{"formula": "Ni₂ThGe₂", "sg": "I4/mmm", "xc": "r2SCAN+rVV10", "energy of formation [eV/atom]": -0.73}